Simulation summary

We ran PET-MAD-S 1.6 (machine-learned potential) on AuAgPb3 [C2] (-4.5% uniaxial strain along [001], other dimensions held) and found that its E_strained − E_unstrained is 11.37 meV per atom and its σ (uniaxial, tension positive) is -3.182 GPa.

We ran DFT-PBE on WCrO6 [Cmm2] (+1.8% shear strain between [010] and [001]) and found that its E_strained − E_unstrained is 0.617 meV per atom and its shear stress is 0.817 GPa.